{"formula": "freestanding (101)-oriented Hf₀.₅Zr₀.₅O₂ thin film 12 cation layers thick, cut from the ferroelectric orthorhombic Pca2_1 phase", "case": "polar axis c, Hf and Zr in alternate planes, with 3 H2O taken up on each face and 1 × (H⁺ taken off on the positive face and H⁺ added on the negative face) per 37 Å² cell", "xc": "r2SCAN+rVV10", "remark": "not checked against measurements", "mean bond length of OH bound to 2 cations (at the polarization's positive face) [Å]": 2.28, "mean Bader charge of OH bound to 2 cations (at the polarization's positive face) [e]": -0.71, "mean bond length of OH bound to 3 cations (at the polarization's positive face) [Å]": 2.29, "mean Bader charge of OH bound to 3 cations (at the polarization's positive face) [e]": -0.69, "mean bond length of H2O bound to 1 cation (at the polarization's positive face) [Å]": 2.25, "mean Bader charge of H2O bound to 1 cation (at the polarization's positive face) [e]": 0.00}
{"formula": "freestanding (001)-oriented HfO₂ thin film 6 cation layers thick, cut from the ferroelectric orthorhombic Pca2_1 phase", "case": "polar axis c, with 1 H2O taken up on each face per 26 Å² cell, faces named by its polarization as cut", "xc": "r2SCAN+rVV10", "remark": "not checked against measurements; the film left that phase as it relaxed, and what it became depends on the search", "mean bond length of OH bound to 2 cations (at the polarization's negative face) [Å]": 2.08, "mean Bader charge of OH bound to 2 cations (at the polarization's negative face) [e]": -0.65}
{"formula": "a free-standing (-111) film of 5 cation layers cut from monoclinic (P21/c) ZrO2", "case": "with 2 H2O taken up on each face per 44 Å² cell", "xc": "r2SCAN+rVV10", "remark": "not checked against measurements", "mean bond length of OH bound to 2 cations (at the surface) [Å]": 2.21, "mean Bader charge of OH bound to 2 cations (at the surface) [e]": -0.70, "mean bond length of H2O bound to 1 cation (at the surface) [Å]": 2.31, "mean Bader charge of H2O bound to 1 cation (at the surface) [e]": 0.01}